LuBiO₂ in R3̄m
functional: DFT (r2SCAN)
formation energy from the elements: -2.57 eV/atom

Nb₅Au₂Zn in Pmm2
functional: DFT (r2SCAN)
formation energy from the elements: -0.08 eV/atom

Mg₂Al₂Te₂Se₃ in P3̄m1
functional: r2SCAN+rVV10
formation energy from the elements: -1.04 eV/atom

YbIr3B in Pm-3m
functional: DFT (r2SCAN)
formation energy from the elements: -0.56 eV/atom

Sr₁₂Al₁₄O₃₃ in I4̄
functional: DFT (r2SCAN)
formation energy from the elements: -3.26 eV/atom

2H-AlN
functional: DFT-LDA
formation energy from the elements: -1.70 eV/atom
observed: formation enthalpy -318 kJ/mol (hexagonal, 298.15 K)

LiGaAlSbO₆ in Pna2₁
functional: r2SCAN+rVV10
formation energy from the elements: -2.29 eV/atom

GaTi₄Se₈I in R3m
functional: r2SCAN+rVV10
formation energy from the elements: -1.08 eV/atom